Q: What does r²SCAN+rVV10//rev-vdW-DF2 give for Mo(110) with adsorbed Mo(C2H5)Cl3 (remark: the same calculation in rev-vdW-DF2 missed its lab check; a bond is so stretched that an adsorbate may be little more than its pieces)?
A: The ΔE_form (ref. Mo(s), CH4(g), HCl(g), H2(g)) is -3.97 eV.

Q: What does rev-vdW-DF2 give for Ru(cyclo[CH2CHCHCHCHCH]) adsorbed at the (0001) face of Ru (remark: this method missed its lab check)?
A: The energy of formation from Ru(s), CH4(g) and H2(g) is 5.75 eV.

Task: estimate the HISS result for amorphous gallium zinc oxide (Ga:Zn = 1:1 in atomic ratio) with interstitial fluorine (at a site where it rests at charge -1 as a fluoride ion, with F bonded to Zn at 1.96 Å, Ga at 1.98 Å, Zn at 2.22 Å, Fermi level at the conduction band minimum, against ½F2) (remark: a learned potential made the glass; not checked against measurements; one site in one model).
Answer: ΔEf (charge -1) -3.87 eV

Q: What does r²SCAN+rVV10//rev-vdW-DF2 give for atomic C adsorbed on Si-terminated MnP-type RhSi(011) (axes b < a < c) (remark: the same calculation in rev-vdW-DF2 missed its lab check)?
A: The ΔEf [CH4(g)/H2(g) reference] is 3.09 eV.

Q: What does rev-vdW-DF2 give for SiICH3/C54-TiSi2(111) (Si-terminated) (remark: this method missed its lab check)?
A: The E_f (vs. CH4(g), SiH4(g), HI(g), H2(g)) is -1.21 eV.

Q: What does rev-vdW-DF2 give for Ru(tmm) adsorbed on Al-terminated RuAl(100) precovered with 1.9 tmm per nm² (1.07 nm² cell, tmm: trimethylenemethane) (remark: this method missed its lab check on clean surfaces)?
A: The energy of formation from Ru(s), CH4(g) and H2(g) is 3.93 eV and the adsorption energy relative to that on the clean surface (positive = destabilized) is -0.07 eV.

Task: estimate the optB88-vdW//rev-vdW-DF2 result for Al(CH3)Cp adsorbed on Al-terminated Al3Ti(110) (remark: the same calculation in rev-vdW-DF2 missed its lab check).
Answer: energy of formation from Al(s), CH4(g) and H2(g) 5.12 eV

Task: estimate the optB88-vdW//rev-vdW-DF2 result for SiClN(CH3)2 adsorbed on Si-terminated CoSi2(111) (remark: the same calculation in rev-vdW-DF2 missed its lab check).
Answer: formation energy with respect to gaseous CH4, NH3, SiH4, HCl and H2 -0.60 eV

Task: estimate the HISS result for the self-trapped-hole peroxide state (q = +2) in a-In-Ga-Zn-O with In:Ga:Zn = 3:2:1 (on atoms within a few Å of an O site at the top of the valence band, originally bonded to In at 2.01 Å, In at 2.04 Å, In at 2.11 Å, Fermi level at the conduction band minimum, against the perfect film) (remark: a learned potential made the glass; not checked against measurements, and a related check on crystals missed; one site in one model).
Answer: ΔEf (charge +2) 3.71 eV

Q: What does r²SCAN+rVV10//rev-vdW-DF2 give for Ta(HN(CH3)2)(N(CH3)2)(NH2) adsorbed on N-terminated ε-TaN(10-11) (remark: the same calculation in rev-vdW-DF2 missed its lab check)?
A: The ΔE_form (ref. Ta(s), CH4(g), NH3(g), H2(g)) is 0.04 eV.

Q: What does DD-PBE0 give for the N2 interstitial in amorphous InGaZnO4 with a low mass density of 5.24 g cm⁻³ (at a site beside a void where it rests at charge 0 as an N2 molecule, with N bonded to no metal, and N bonded to no metal, Fermi level at the conduction band minimum, against N2 gas) (remark: a learned potential made the glass; not checked against measurements; without dispersion; one site in one model)?
A: The ΔEf (charge 0) is 0.40 eV.

Task: estimate the DFT-HSE06 result for N on O's site in amorphous In-Ga oxide (In:Ga = 1:5) (at an O site originally bonded to Ga at 1.83 Å, Ga at 1.95 Å, Ga at 1.95 Å, Fermi level at the conduction band minimum, against ½N2 and ½O2) (remark: a learned potential made the glass; not checked against measurements, and a related check on crystals missed; a single hole may be bound too weakly; one site in one model).
Answer: ΔEf (charge 0) 4.56 eV

Q: What does RPBE//rev-vdW-DF2 give for BN(C(CH3)(NCH3))(CH3) adsorbed on the Ni(111) surface (remark: the same calculation in rev-vdW-DF2 missed its lab check)?
A: The E_f (vs. BH3(g), NH3(g), CH4(g), H2(g)) is 3.51 eV.

Q: What does DFT-HSE06 give for O vacancy in the vicinity of the a-InGaZn4O7/a-HfO2 interface (5.1 Å into the amorphous InGaZn4O7 from interface 2, at a site bonded to 2 Ga + 2 Zn, Fermi level at the VBM of amorphous InGaZn4O7, against O2 molecules) (remark: one site in one model; the defect moves or rebonds away from this site; not checked against measurements)?
A: The ΔEf, charge state +1 is 2.39 eV.

Q: What does r²SCAN+rVV10//rev-vdW-DF2 give for adsorbed SiClOH on Si-terminated Mo3Si(110) (remark: the same calculation in rev-vdW-DF2 missed its lab check)?
A: The E_f (vs. H2O(g), SiH4(g), HCl(g), H2(g)) is -2.59 eV.

Q: What does optB88-vdW//rev-vdW-DF2 give for Rh(211) with adsorbed SiH3SiH2 (remark: the same calculation in rev-vdW-DF2 missed its lab check; some starts fell apart, so it may be short-lived)?
A: The ΔEf [SiH4(g)/H2(g) reference] is -2.47 eV.